compound  case  method  remark  result
free-standing Hf₀.₅Zr₀.₅O₂ slab (parent phase: antipolar orthorhombic Pbca, orientation: (201), cation layers: 12)  clean slab, Hf and Zr on alternating planes, indexed to a 10.0 × 5.2 × 5.1 Å bulk cell  one-shot HSE06 on r2SCAN+rVV10 orbitals and geometries  this method missed its lab check; the k-mesh can miss a band edge  ionisation energy (from the bulk band edge, mean of both faces) 7.08 eV
M-phase (P21/c) HfO₂ (111) film with 5 layers of metal ions and vacuum on both sides  3 HCl(ads) per side per cell, cell area 49 Å²  r2SCAN+rVV10  not checked against measurements; sensitive to the arrangement of H; the k-mesh can miss a band edge  ionisation energy (mean of both faces) 7.99 eV; electron affinity (mean of both faces) 4.31 eV
a free-standing (100) film of 6 cation layers cut from polar orthorhombic (Pca21) HfO2  polar axis c, 1×2 cell, bare, doped with 1 Be for Hf and 1 O vacancy per 51 Å² cell, dopants in the outermost cation layer  one-shot HSE06 on r2SCAN+rVV10 orbitals and geometries  not checked against measurements; the doped film is only metastable; the k-mesh can miss a band edge  ionisation energy (face near the dopants) 8.27 eV; ionisation energy (far face) 8.22 eV; electron affinity (face near the dopants) 2.95 eV; electron affinity (far face) 2.90 eV; calculated band gap (counting any surface states) 5.32 eV
polar o-phase (Pca21) Hf₀.₅Zr₀.₅O₂ (001) film with 6 layers of metal ions and vacuum on both sides  polar axis c, Hf and Zr in alternate planes, 1×2 cell, with 2 × (OH⁻ added on the positive face and H⁺ added on the negative face), doped with 1 Ce for Hf per 53 Å² cell, dopants in the middle layers  r2SCAN+rVV10  not checked against measurements; sensitive to the arrangement of H; the k-mesh can miss a band edge  ionisation energy (polarization's positive face) 6.85 eV; ionisation energy (polarization's negative face) 5.75 eV; electron affinity (polarization's positive face) 4.55 eV; electron affinity (polarization's negative face) 3.45 eV; calculated band gap (counting any surface states) 2.30 eV
a free-standing (111) film of 5 cation layers cut from cubic (fluorite, Fm-3m) CeO2  at -2% biaxial strain, bare  one-shot HSE06 on r2SCAN+rVV10 orbitals and geometries  this method missed its lab check; the k-mesh can miss a band edge  ionisation energy (from the bulk band edge, mean of both faces) 7.41 eV
a free-standing (10-10) film of 5 cation layers cut from hexagonal (P-3m1) La2O3  indexed on a 3.9 × 3.9 × 6.1 Å cell, bare  HSE06 on r2SCAN+rVV10 geometries  this method missed its lab check; the k-mesh can miss a band edge  ionisation energy (from the bulk band edge, face with the higher vacuum level) 6.34 eV; ionisation energy (from the bulk band edge, face with the lower vacuum level) 6.31 eV
M-phase (P21/c) ZrO₂ (001) film with 6 layers of metal ions and vacuum on both sides  p(2×1), clean surfaces, 1 Ge on Zr sites per 54 Å², dopants in the central layers  r2SCAN+rVV10  not checked against measurements; the doped film is only metastable; the k-mesh can miss a band edge  ionisation energy (face with the higher vacuum level) 8.18 eV; ionisation energy (face with the lower vacuum level) 8.02 eV; electron affinity (face with the higher vacuum level) 3.99 eV; electron affinity (face with the lower vacuum level) 3.84 eV; calculated band gap (counting any surface states) 4.18 eV
suspended 6-cation-layer-thick TiO₂ membrane cut parallel to the (101) plane of anatase (I41/amd)  2×1 cell, bare, doped with 1 N for O and 1 F for O per 39 Å² cell, dopants in the outermost cation layer  one-shot HSE06 on r2SCAN+rVV10 orbitals and geometries  not checked against measurements; the k-mesh can miss a band edge  ionisation energy (face near the dopants) 7.89 eV; ionisation energy (far face) 7.98 eV
M-phase (P21/c) Hf₀.₅Zr₀.₅O₂ (1̄11) film with 6 layers of metal ions and vacuum on both sides  Hf and Zr in alternate planes, bare, 2 Nd on Hf sites and 1 O vacancy per 44 Å² cell, dopants in the outermost cation layer  one-shot HSE06 on r2SCAN+rVV10 orbitals and geometries  not checked against measurements; the k-mesh can miss a band edge; 4f levels left out  ionisation energy (face near the dopants) 6.21 eV; ionisation energy (far face) 7.59 eV; electron affinity (face near the dopants) 1.38 eV; electron affinity (far face) 2.76 eV; calculated band gap (counting any surface states) 4.83 eV